Simulation summary

## CdAsP (space group #24)
an optimally tuned hybrid (PBE-based, with a spin-orbit correction) results
computed Eg^dir − Eg (optimally tuned hybrid): 0.60 eV

## YScO₃ (space group #73)
HSE06 results
computed energy band gap: 5.62 eV
experimental value: YScO3 (phase not stated): band gap = 5.8 eV (film, co-sputtered on Ge)

## IrGe4 (space group P3121)
r²SCAN+rVV10 results
shear modulus G: 70 GPa
E: 177 GPa

## Sr₂FeO₃Br (space group #129)
r²SCAN+U+rVV10 results
shear modulus G: 40 GPa
E: 97 GPa

## BiNi₄O₈ (space group #166), (0001) slab
r2SCAN results
γ_surf: 0.30 J/m²

## Ruddlesden–Popper Ba₃Zr₂O₇
r2SCAN results
crystallographic density Dx: 6.08 g/cm3
formation energy ΔEcp relative to the most competing phases: -1 meV per atom
atomisation energy per atom: 6.59 eV/atom

## hcp Zr, no spin
r2SCAN results
crystallographic density Dx: 6.44 g/cm3
atomisation energy per atom: 5.67 eV/atom
DOS at the Fermi level: 0.766 per eV per atom
experimental value: Zr (P63/mmc): density = 6490 kg/m³ (343 K), cohesive energy = 6.32 eV per atom (standard sublimation enthalpy)

## Cd₂Sn₂Sb₃N (space group #5)
r2SCAN results
crystallographic density Dx: 6.07 g/cm3
formation energy ΔEcp relative to the most competing phases: 146 meV per atom
atomisation energy per atom: 2.56 eV/atom
DOS at the Fermi level: 0.01 per eV per atom

## NaMg₄As₃ (space group #123)
r2SCAN results
formation energy: -0.69 eV/atom

## 6H-Ba₄Ta₂O₉ (space group #176)
AMSET (on r²SCAN's bands) results
μn in the cell: 8.7 cm² V⁻¹ s⁻¹
hole mobility in the cell: 0.9 cm² V⁻¹ s⁻¹

## ScMo₂O₆ (space group #14)
r2SCAN results
bulk modulus B0: 222 GPa

## Mn₃Co₂ (space group #213)
r2SCAN results
crystallographic density Dx: 7.25 g/cm3
formation energy ΔEcp relative to the most competing phases: 178 meV per atom
atomisation energy per atom: 3.86 eV/atom
DOS at the Fermi level: 0.56 per eV per atom

## TaNbO4 (space group C2/m)
G0W0 with the Bethe-Salpeter equation (from r²SCAN) results
remark: estimated for the indirect exciton, with the direct one at 0.88 eV
computed G0W0+BSE optical gap: 0.58 eV

## Heusler Ni₂MnSn (space group #225)
r2SCAN results
maximum local magnetic moment: 3.84 Bohr magnetons
magnetization: 0.95 T
abs(P(EF)): 22 %
FM stabilisation energy against the most favourable competing order: 83 meV per magnetic atom
experimental value: saturation magnetisation = 0.754 T (full Heusler, approximate value)

## Ca₄N₂S (space group #63)
the RPA on formation and cohesion (on r²SCAN's orbitals) results
ΔEf^RPA: -1.27 eV/atom
RPA atomization energy per atom: 3.91 eV/atom

## MgCd3Te4 (space group Amm2)
r²SCAN+rVV10 results
formation energy: -0.64 eV/atom